Calculated properties

compound  system  method  remark  initial-state O 1s core-level shift (CLS) from the mean O binding energy in the defect-free film [eV]  O 1s binding energy shift without final-state effects, relative to the same atom in the absence of the defect [eV]
amorphous In-Ga-Zn oxide (In:Ga:Zn = 4:1:1)  O atom (bonded to 3 In and 1 Ga; 2.84 Å from the defect) at an O vacancy holding one H (charge -1; as H on metal; the missing O was bonded to 3 In; nearest metals In at 1.4 Å, In at 2.2 Å, In at 2.6 Å, In at 3.6 Å and Ga at 3.8 Å)  r²SCAN  not checked against measurements; a learned potential made the glass; metals trap two of the electrons, and in HSE06 such forms are almost never as stable as charge +1; includes a lasting rearrangement of the glass; without the cell's charged background, about 0.2 eV higher per unit of positive charge; with the core hole its sign may differ  0.33  0.08